Computed values

Tl2MgSnTe4 (I-42m, tetragonal) by r²SCAN+rVV10 => net magnetization 0.0 Bohr magnetons per atom
Fe4Co (I4/mmm, tetragonal) by r2SCAN => net magnetization 2.5 Bohr magnetons per atom
Rh2Si3S3 (R-3, rhombohedral) by r2SCAN => net magnetization 0.0 Bohr magnetons per atom
AgAu2O4 (Cmmm) by r2SCAN => net magnetization 0.0 Bohr magnetons per atom